Simulation summary

We ran r2SCAN on diffusion of the Mo self-interstitial along the coincidence interface of tetragonal MoSi2(110) with bcc Ta(110) (3:7 coincidence cell, rotation angle 24.7°, Ta strained by 1.4% and -3.1%) (remark: this method missed its lab check; an idealized interface; metastable, as the host can rebuild around the defect; the defect's lowest form includes an antisite, and might come apart; may depend on the cell's width) and found that its migration barrier in the easiest direction minus the bulk's, plus the segregation energy is -3.28 eV.
We ran PBEsol on diffusion of self-interstitial Rh in the plane of the Σ3 (112)/[1-10] symmetric tilt GB in RhAl (CsCl prototype) (remark: not checked against measurements) and found that its migration barrier in the easiest direction minus the bulk's, plus the segregation energy is -2.10 eV.